Computed values

formula; system; theory; remark; result
bare GaN (10-10) substrate; "C atom (in C6H16NSi; bonded to H, 2 C and N; one of 2 alike) of reacted SiH3(NiPr2) (split into C6H16NSi (on Ga and N) and H (on Ga)), surface coverage 1.01 nm⁻²"; r²SCAN ΔSCF on r²SCAN+rVV10 geometries; "its lab check passed, but had no case like this; other products may be lower"; C 1s binding energy (referenced to the vacuum level of the adsorbate-free surface, calibrated to one measured line) 291.44 eV
amorphous HfO2 with 6.7 F per nm²; "C atom (bonded to 3 H and C; one of 2 alike) of intact adsorbed iPrOH, coverage 0.84 per nm²"; r²SCAN ΔSCF on r²SCAN+rVV10 geometries; "its lab check passed, but had no case like this; one small patch, and a learned potential made the glass; the surface is metastable, as it has a lower form; a bond of the surface opens"; C 1s binding energy (referenced to the vacuum level of the adsorbate-free surface, calibrated to one measured line) 290.84 eV
clean Pd(111); C atom (bonded to 3 C and Ru) of intact adsorbed Ru(EtCp)2, surface coverage 0.95 nm⁻²; RPBE ΔSCF on r²SCAN+rVV10 geometries; "its lab check passed, but had no case like this; partly dissociated, with a bond stretched by over 18%"; C 1s BE (vs. EF, one-point calibration to experiment) 284.59 eV
clean W(110); "C atom (in C2H6Al; bonded to 3 H and Al, and to W of the surface) of the adsorbed product of the step AlHMe2 → AlMe2* + H*, surface coverage 0.88 nm⁻²"; PBEsol ΔSCF on r²SCAN+rVV10 geometries; "its lab check passed, but had no case like this; the product may have lower forms"; C 1s BE (vs. EF, one-point calibration to experiment) 283.49 eV
bare Cu(110); "C atom (in C2H5; bonded to 3 H and C) of the adsorbed product of the step ZnEt2 → ZnEt* + Et*, coverage 0.93 per nm²"; r²SCAN ΔSCF on r²SCAN+rVV10 geometries; "its lab check passed, but had no case like this; the product may have lower forms"; C 1s BE (vs. EF, one-point calibration to experiment) 284.18 eV
Cl–Si(100)(2×1) with one Si–Cl bond per dimer atom; "C atom (in CH2O; bonded to 2 H and O, and to Si of the surface) of reacted HCHO (inserted into a surface Si-Si bond), surface coverage 0.85 nm⁻²"; r²SCAN ΔSCF on r²SCAN+rVV10 geometries; other products may be lower; C 1s binding energy (referenced to the vacuum level of the adsorbate-free surface, calibrated to one measured line) 290.92 eV
amorphous InGaZnO4 with a surface OH density of 6.9 nm⁻²; C atom (bonded to 3 C) of intact adsorbed Pt(MeCp)Me3, surface coverage 0.86 nm⁻²; HSE06 ΔSCF on r²SCAN+rVV10 geometries; "its lab check passed, but had no case like this; one small patch, and a learned potential made the glass; the surface is metastable, as it has a lower form; partly dissociated, with a bond stretched by over 18%; a bond of the surface opens"; C 1s binding energy (referenced to the vacuum level of the adsorbate-free surface, calibrated to one measured line) 288.99 eV
α-Al2O3(1-102) after hydroxylation, with 4.1 OH/nm² in terminal and 4.1 OH/nm² in bridging positions; C atom (bonded to 3 H and C) of intact adsorbed acetic acid, surface coverage 0.82 nm⁻²; r²SCAN ΔSCF on r²SCAN+rVV10 geometries; a bond of the surface opens; C 1s binding energy (referenced to the vacuum level of the adsorbate-free surface, calibrated to one measured line) 290.04 eV
clean h-La2O3(0001) surface; "C atom (in C5H7O2; bonded to H and 2 C) of reacted acetylacetone (enol) (split into C5H7O2 (on La) and H (on O)), surface coverage 0.83 nm⁻²"; HSE06 ΔSCF on r²SCAN+rVV10 geometries; "its lab check passed, but had no case like this; other products may be lower; a little less sure, as it converged slowly"; C 1s binding energy (referenced to the vacuum level of the adsorbate-free surface, calibrated to one measured line) 289.08 eV
clean Rh(111); "C atom (in C2H6Al; bonded to 3 H and Al, and to Rh of the surface) of the adsorbed product of the step AlMe3 → AlMe2* + Me*, surface coverage 1.01 nm⁻²"; r²SCAN ΔSCF on r²SCAN+rVV10 geometries; "its lab check passed, but had no case like this; the product may have lower forms"; C 1s BE (vs. EF, one-point calibration to experiment) 283.58 eV
clean Ta(110); "C atom (in C8H13Pt; bonded to H and 2 C, and to 3 Ta of the surface) of reacted Pt(MeCp)Me3 (split into C8H13Pt (on Ta) and CH3 (on Ta)), surface coverage 0.81 nm⁻²"; RPBE ΔSCF on r²SCAN+rVV10 geometries; "its lab check passed, but had no case like this; other products may be lower"; C 1s BE (vs. EF, one-point calibration to experiment) 284.24 eV
bare (0001) face of beta-Si3N4; "C atom (bonded to 3 H and N; C-N 1.47 Å; one of 9 alike) of intact adsorbed Ta(NMe2)5, surface coverage 0.67 nm⁻²"; r²SCAN ΔSCF on r²SCAN+rVV10 geometries; "its lab check passed, but had no case like this; the surface is metastable, as it has a lower form; at best metastable, as a reacted form is lower"; C 1s binding energy (referenced to the vacuum level of the adsorbate-free surface, calibrated to one measured line) 291.61 eV
hydroxylated bixbyite In2O3(111), with 3.4 bridging OH per nm²; "C atom (in C5HF6O2; bonded to O and 2 C; one of 2 alike) of reacted hexafluoroacetylacetone (enol) (split into C5HF6O2 (on In) and H (on O)), coverage 0.56 per nm²"; HSE06 ΔSCF on r²SCAN+rVV10 geometries; "its lab check passed, but had no case like this; other products may be lower; less sure, as electrons probably drifted into a level that the hole pulls down"; C 1s binding energy (referenced to the vacuum level of the adsorbate-free surface, calibrated to one measured line) 292.17 eV
TiN(111), with a full layer of NH in the places of the next N; "C atom (bonded to 3 H and C; one of 2 alike) of intact adsorbed AlMe2(OiPr), coverage 1.08 per nm²"; r²SCAN ΔSCF on r²SCAN+rVV10 geometries; "its lab check passed, but had no case like this; an idealized termination; the hole is probably overscreened in this small cell"; C 1s BE (vs. EF, one-point calibration to experiment) 285.63 eV
TiO2(101) (anatase, clean surface); "C atom (in C9H21O3Ti; bonded to H, O and 2 C; C-O 1.41 Å, C-C 1.52 Å) of the adsorbed product of the step Ti(OiPr)4 → Ti(OiPr)3* + OiPr*, surface coverage 0.86 nm⁻²"; PBEsol ΔSCF on r²SCAN+rVV10 geometries; "its lab check passed, but had no case like this; the product may have lower forms"; C 1s binding energy (referenced to the vacuum level of the adsorbate-free surface, calibrated to one measured line) 292.54 eV
clean Ir(111); "C atom (bonded to O and Co; one of 2 alike) of intact adsorbed dicobalt hexacarbonyl tert-butylacetylene, surface coverage 0.63 nm⁻²"; r²SCAN ΔSCF on r²SCAN+rVV10 geometries; "its lab check passed, but had no case like this; partly dissociated, with a bond stretched by over 18%; at best metastable, as a reacted form is lower"; C 1s BE (vs. EF, one-point calibration to experiment) 285.77 eV
hydroxylated monoclinic ZrO2(-111), with 4.5 bridging OH per nm²; "C atom (in C3H9NOZr; bonded to 3 H and C) of the adsorbed product of the step (O)2Zr(NEtMe)2* + H2O → (O)2Zr(NEtMe)(OH)* + HNEtMe (earlier: Zr(NEtMe)4 binds at O-H and loses NEtMe as HNEtMe, then the grafted group loses NEtMe as HNEtMe to another O-H), coverage 0.75 per nm²"; PBEsol ΔSCF on r²SCAN+rVV10 geometries; "its lab check passed, but had no case like this; the product may have lower forms"; C 1s binding energy (referenced to the vacuum level of the adsorbate-free surface, calibrated to one measured line) 289.48 eV
bare Al(111); "C atom (in C6H14N; bonded to H, N and 2 C; one of 2 alike) of the adsorbed product of the step SiH3(NiPr2) → SiH3* + NiPr2*, coverage 0.91 per nm²"; r²SCAN ΔSCF on r²SCAN+rVV10 geometries; "its lab check passed, but had no case like this; the product may have lower forms"; C 1s BE (vs. EF, one-point calibration to experiment) 285.47 eV
Ru(0001) surface with a monolayer of hydrogen adsorbed at fcc hollow sites; "C atom (bonded to 3 H and Al; one of 2 alike) of intact adsorbed AlHMe2, surface coverage 0.99 nm⁻²"; r²SCAN ΔSCF on r²SCAN+rVV10 geometries; "its lab check passed, but had no case like this; a bond of the surface opens"; C 1s BE (vs. EF, one-point calibration to experiment) 282.78 eV
bare θ-TaN(0001), ending in Ta; "C atom (in CH2; bonded to 2 H, and to 3 Ta of the surface) of reacted SiMe3(NMe2) (split into C4H12NSi (on Ta), CH2 (on Ta) and H (on Ta)), surface coverage 1.12 nm⁻²"; RPBE ΔSCF on r²SCAN+rVV10 geometries; "its lab check passed, but had no case like this; the surface is metastable, as it has a lower form; other products may be lower"; C 1s BE (vs. EF, one-point calibration to experiment) 283.36 eV
Mo(110)-(2×1) with 0.5 ML of O in threefold hollow sites; "C atom (in C4H10O3P; bonded to 3 H and C) of reacted BuPO3H2 (split into C4H10O3P (on Mo) and H (on O)), surface coverage 0.55 nm⁻²"; r²SCAN ΔSCF on r²SCAN+rVV10 geometries; "its lab check passed, but had no case like this; other products may be lower; the hole is probably overscreened in this small cell"; C 1s BE (vs. EF, one-point calibration to experiment) 284.99 eV
α-cristobalite SiO2(101) slab with single (Q3) silanols at a coverage of 4.9 nm⁻²; "C atom (in C5HCuF6O2; bonded to O and 2 C; one of 2 alike) of the adsorbed product of the step O-H* + Cu(hfac)2 → O-Cu(hfac)* + Hhfac, surface coverage 0.61 nm⁻²"; HSE06 ΔSCF on r²SCAN+rVV10 geometries; "its lab check passed, but had no case like this; the product may have lower forms; less sure, as electrons probably drifted into a level that the hole pulls down"; C 1s binding energy (referenced to the vacuum level of the adsorbate-free surface, calibrated to one measured line) 294.17 eV
bare Co(0001); "C atom (in CH3; bonded to 3 H, and to 3 Co of the surface) of the adsorbed product of the step OMe* → O* + CH3* (earlier: OMe is adsorbed alone), coverage 1.19 per nm²"; r²SCAN ΔSCF on r²SCAN+rVV10 geometries; the product may have lower forms; C 1s BE (vs. EF, one-point calibration to experiment) 283.55 eV
bare C54-TiSi2(001); "C atom (bonded to O and Co, and to 2 Si and Ti of the surface; one of 4 alike) of intact adsorbed dicobalt hexacarbonyl tert-butylacetylene, coverage 0.64 per nm²"; r²SCAN ΔSCF on r²SCAN+rVV10 geometries; "its lab check passed, but had no case like this; the thin slab distorts; the surface is metastable, as it has a lower form; partly dissociated, with a bond stretched by over 18%"; C 1s BE (vs. EF, one-point calibration to experiment) 284.52 eV
clean 4H-SiC(11-20) surface; "surface C atom (bonded to H and 3 Si; level with the adsorbate-free surface's top heavy atom) beside reacted H2O (split into OH (on Si) and H (on C)), surface coverage 0.93 nm⁻²"; HSE06 ΔSCF on r²SCAN+rVV10 geometries; other products may be lower; "C 1s binding energy (referenced to the vacuum level of the adsorbate-free surface, calibrated to one measured line) 288.85 eV; C 1s core-level shift with respect to the substrate line 0.96 eV"
clean Pt(111); "C atom (in C12H9Co2O6; bonded to 4 C) of reacted dicobalt hexacarbonyl tert-butylacetylene (split into C12H9Co2O6 (on Pt) and H (on Pt)), surface coverage 0.94 nm⁻²"; RPBE ΔSCF on r²SCAN+rVV10 geometries; "its lab check passed, but had no case like this; other products may be lower"; C 1s BE (vs. EF, one-point calibration to experiment) 284.36 eV
hydroxylated β-Ga2O3(010), with 5.8 terminal OH and 5.8 bridging OH per nm²; "C atom (in C4H10GaO; bonded to 3 H and C; one of 2 alike) of the adsorbed product of the step O-GaEt2* + N2O → O-GaEt(OEt)* + N2 (earlier: GaEt3 binds at O-H and loses Et as C2H6), coverage 0.73 per nm²"; HSE06 ΔSCF on r²SCAN+rVV10 geometries; "its lab check passed, but had no case like this; the product may have lower forms"; C 1s binding energy (referenced to the vacuum level of the adsorbate-free surface, calibrated to one measured line) 290.12 eV
amorphous Ta2O5 with a surface OH density of 4.7 nm⁻²; "C atom (in C4H12N2Ti; bonded to 3 H and N; one of 4 alike) of the adsorbed product of the step O-H* + O-Ti(NMe2)3* → (O)2Ti(NMe2)2* + HNMe2 (earlier: Ti(NMe2)4 binds at O-H and loses NMe2 as HNMe2), surface coverage 0.79 nm⁻²"; r²SCAN ΔSCF on r²SCAN+rVV10 geometries; "its lab check passed, but had no case like this; one small patch, and a learned potential made the glass; the surface is metastable, as it has a lower form; the product may have lower forms"; C 1s binding energy (referenced to the vacuum level of the adsorbate-free surface, calibrated to one measured line) 289.99 eV
fluorinated ZnO(10-10) (wurtzite) with F at 11.9 per nm²; "C atom (in C3H9Si; bonded to 3 H and Si; one of 3 alike) of reacted SiMe3Cl (split into C3H9Si (on F) and Cl (on Zn)), surface coverage 0.75 nm⁻²"; HSE06 ΔSCF on r²SCAN+rVV10 geometries; "its lab check passed, but had no case like this; the surface is metastable, as it has a lower form; other products may be lower"; C 1s binding energy (referenced to the vacuum level of the adsorbate-free surface, calibrated to one measured line) 290.08 eV
clean diamond C(100)(2×1), symmetric-dimer reconstruction; "C atom (in CH3; bonded to 3 H, and to C of the surface) of reacted SiMe3(NMe2) (split into C4H12NSi (on C) and CH3 (on C)), surface coverage 0.99 nm⁻²"; r²SCAN ΔSCF on r²SCAN+rVV10 geometries; "its lab check passed, but had no case like this; other products may be lower"; "C 1s binding energy (referenced to the vacuum level of the adsorbate-free surface, calibrated to one measured line) 289.84 eV; C 1s core-level shift with respect to the substrate line -1.11 eV; initial-state part of BE(C 1s) − BE(substrate C 1s) -1.83 eV; screening component of the substrate-referenced carbon 1s binding-energy shift 0.72 eV"
MgO(111) after surface hydroxylation, with 13.1 OH/nm² in bridging positions; C atom (bonded to 2 F, and to O of the surface) of intact adsorbed CF2, surface coverage 1.09 nm⁻²; PBEsol ΔSCF on r²SCAN+rVV10 geometries; "its lab check passed, but had no case like this; at best metastable, as a reacted form is lower"; C 1s binding energy (referenced to the vacuum level of the adsorbate-free surface, calibrated to one measured line) 291.55 eV
clean NiSi(010) surface (indexed in Pnma with b as the shortest axis); "C atom (bonded to 3 H and N; one of 8 alike) of intact adsorbed Hf(NMe2)4, surface coverage 0.44 nm⁻²"; r²SCAN ΔSCF on r²SCAN+rVV10 geometries; "its lab check passed, but had no case like this; the thin slab distorts; the surface is metastable, as it has a lower form; partly dissociated, with a bond stretched by over 18%; a charge-transfer final state, so the main line may lie higher"; C 1s BE (vs. EF, one-point calibration to experiment) 286.02 eV